PBEsol gives a (101) slab of tetragonal CoNiSi4 (space group P4/mmm, No. 123) (12.3 Å thin film) a mean distance to the nearest neighbour of 2.284 Å, a distance between the film's outermost nuclei of 10.60 Å and a shortest distance between two atoms of 2.251 Å. PBEsol predicts that a (110) slab of B2 IrAl (19.0 Å thin film) has a mean distance to the nearest neighbour of 2.543 Å, a distance between the film's outermost nuclei of 17.20 Å and a shortest distance between two atoms of 2.477 Å. r²SCAN+D3(BJ) gives a 2D form of monoclinic Nb2SeS3Br4 (space group Cm, No. 8) (1 layer thick) a mean distance to the nearest neighbour of 2.427 Å, a height between the outermost atoms of 4.061 Å, a lattice constant a of 6.647 Å and a lattice constant b of 11.44 Å. r²SCAN+D3(BJ) predicts that a 2D form of orthorhombic ordered W0.5Mo0.5Te2 (space group Pmn2_1, No. 31) (2 ML) has a mean distance to the nearest neighbour of 2.738 Å, a height between the outermost atoms of 11.27 Å and a mean spacing of the layers of 7.139 Å. PBEsol predicts that a (100) slab of monoclinic Pd2Au3 (space group C2/m, No. 12) (8.1 Å thin film) has a mean distance to the nearest neighbour of 2.754 Å, a distance between the film's outermost nuclei of 7.045 Å and a shortest distance between two atoms of 2.731 Å. PBEsol gives a (100) slab of tetragonal BVS4 (space group I-4, No. 82) (5.1 Å thin film) a mean distance to the nearest neighbour of 1.980 Å, a distance between the film's outermost nuclei of 2.365 Å and a shortest distance between two atoms of 1.948 Å. r2SCAN gives a (311) slab of fcc Mg (5.4 Å thin film) a mean distance to the nearest neighbour of 3.036 Å, a distance between the film's outermost nuclei of 3.650 Å and a shortest distance between two atoms of 3.036 Å. PBEsol predicts that a (110) slab of monoclinic NiCuSe2S2 (space group P2/m, No. 10) (11.6 Å thin film) has a mean distance to the nearest neighbour of 2.269 Å, a distance between the film's outermost nuclei of 10.07 Å and a shortest distance between two atoms of 2.114 Å. PBE gives a (001) slab of CrB-type VB (8.9 Å thin film) a mean distance to the nearest neighbour of 1.977 Å, a distance between the film's outermost nuclei of 7.320 Å and a shortest distance between two atoms of 1.742 Å. PBEsol predicts that the (001) surface of WMoC (space group P21212) (6.0 Å film) has a mean distance to the nearest neighbour of 2.065 Å, a distance between the film's outermost nuclei of 4.636 Å and a shortest distance between two atoms of 2.034 Å. PBEsol gives the (100) surface of NbWMoSi6 (space group Fmm2) (6.8 Å film) a mean distance to the nearest neighbour of 2.558 Å, a distance between the film's outermost nuclei of 4.661 Å and a shortest distance between two atoms of 2.503 Å. PBEsol gives a (010) slab of monoclinic NiTi (space group P2_1/m, No. 11) (8.0 Å thin film) a mean distance to the nearest neighbour of 2.420 Å, a distance between the film's outermost nuclei of 5.835 Å and a shortest distance between two atoms of 2.406 Å. PBE predicts that a thin film exposing the (110) face of CoFe (thickness of about 12 Å, with substitution of the outermost Fe by Ru) has a mean distance to the nearest neighbour of 2.440 Å, a height between the outermost atoms of 10.36 Å and a distance from a replaced site to the nearest atom of the rest of the film of 2.475 Å. r2SCAN predicts that the (010) surface of lautite (CuAsS) (space group Pnma) (7.5 Å film) has a mean distance to the nearest neighbour of 2.237 Å, a distance between the film's outermost nuclei of 5.943 Å and a shortest distance between two atoms of 2.209 Å. PBE predicts that the (001) surface of C54 TiSi2 (space group Fddd) (8.6 Å film) has a mean distance to the nearest neighbour of 2.515 Å, a distance between the film's outermost nuclei of 6.446 Å and a shortest distance between two atoms of 2.487 Å. PBE+D3(BJ) gives a 2D form of monoclinic NbWMoS6 (space group Cm, No. 8) (2 ML) a mean distance to the nearest neighbour of 2.409 Å, a height between the outermost atoms of 9.058 Å and a mean spacing of the layers of 5.903 Å. PBEsol gives a (11-20) slab of hexagonal RhCo (space group P-6m2, No. 187) (6.5 Å thin film) a mean distance to the nearest neighbour of 2.447 Å, a distance between the film's outermost nuclei of 5.188 Å and a shortest distance between two atoms of 2.365 Å. r²SCAN+D3(BJ) predicts that a 2D form of monoclinic ordered InTe0.5Se0.5 (space group Cm, No. 8) (1 layer thick) has a mean distance to the nearest neighbour of 2.710 Å, a height between the outermost atoms of 5.710 Å, a lattice constant a of 4.175 Å and a lattice constant b of 21.57 Å. PBE predicts that a (100) slab of tetragonal Co3Ag (space group I4/mmm, No. 139) (7.4 Å thin film) has a mean distance to the nearest neighbour of 2.461 Å, a distance between the film's outermost nuclei of 6.322 Å and a shortest distance between two atoms of 2.391 Å. PBE gives a (100) slab of tetragonal LiCu2P2 (space group I4/mmm, No. 139) (3.9 Å thin film) a mean distance to the nearest neighbour of 2.277 Å, a distance between the film's outermost nuclei of 2.199 Å and a shortest distance between two atoms of 2.204 Å. PBEsol gives a (001) slab of monoclinic CoPdSi2 (space group P2_1, No. 4) (4.6 Å thin film) a mean distance to the nearest neighbour of 2.324 Å, a distance between the film's outermost nuclei of 2.942 Å and a shortest distance between two atoms of 2.284 Å. LDA gives a (001) slab of orthorhombic WGeSi (space group Cmcm, No. 63) (6.9 Å thin film) a mean distance to the nearest neighbour of 2.521 Å, a distance between the film's outermost nuclei of 5.093 Å and a shortest distance between two atoms of 2.467 Å. PBEsol predicts that the (100) surface of TiVO4 (space group I-4m2) (5.6 Å film) has a mean distance to the nearest neighbour of 1.837 Å, a distance between the film's outermost nuclei of 4.564 Å and a shortest distance between two atoms of 1.738 Å. r2SCAN predicts that the (11-20) surface of ilmenite NaBiO3 (space group R-3) (11.2 Å film) has a mean distance to the nearest neighbour of 2.117 Å, a distance between the film's outermost nuclei of 10.65 Å and a shortest distance between two atoms of 1.957 Å. PBEsol gives the (110) surface of rock-salt CrN (space group Fm-3m) (4.3 Å film) (remark: not the ground state) a mean distance to the nearest neighbour of 1.985 Å, a distance between the film's outermost nuclei of 2.846 Å and a shortest distance between two atoms of 1.949 Å. PBE+D3(BJ) predicts that a 2D form of monoclinic Cd2ZnCl6 (space group C2/m, No. 12) (1 layer thick) has a mean distance to the nearest neighbour of 2.528 Å, a height between the outermost atoms of 2.865 Å and a lattice constant a of 6.497 Å. PBE gives a thin film exposing the (100) face of ordered GaP0.5As0.5 (~8 Å slab cut parallel to {11-20} of the hexagonal parent structure, with N occupying the outermost As sites) a mean distance to the nearest neighbour of 2.149 Å, a height between the outermost atoms of 6.021 Å and a distance from a replaced site to the nearest atom of the rest of the film of 1.884 Å. PBE gives a (010) slab of orthorhombic Ta2NbCN2 (space group Amm2, No. 38) (9.2 Å thin film) a mean distance to the nearest neighbour of 2.058 Å, a distance between the film's outermost nuclei of 8.286 Å and a shortest distance between two atoms of 1.979 Å. PBEsol gives a (100) slab of tetragonal CeRuPO (space group P4/nmm, No. 129) (4.0 Å thin film) a mean distance to the nearest neighbour of 2.216 Å, a distance between the film's outermost nuclei of 2.500 Å and a shortest distance between two atoms of 2.204 Å. PBEsol gives a (11-20) slab of trigonal TiSiC2 (space group P3m1, No. 156) (6.5 Å thin film) a mean distance to the nearest neighbour of 1.866 Å, a distance between the film's outermost nuclei of 5.096 Å and a shortest distance between two atoms of 1.795 Å. PBEsol gives a (100) slab of orthorhombic AgCuAs2S2 (space group Pmn2_1, No. 31) (7.6 Å thin film) a mean distance to the nearest neighbour of 2.279 Å, a distance between the film's outermost nuclei of 5.952 Å and a shortest distance between two atoms of 2.196 Å. PBE predicts that a (110) slab of Co2CrSi Heusler alloy (4.0 Å thin film) has a mean distance to the nearest neighbour of 2.368 Å, a distance between the film's outermost nuclei of 2.197 Å and a shortest distance between two atoms of 2.363 Å.